Calculated properties

Y2RuGa4Ge2 (I4/mmm) by r2SCAN → magnitude of the Ge quadrupole coupling constant 11.7 MHz, highest NQR transition frequency for Ge 1.95 MHz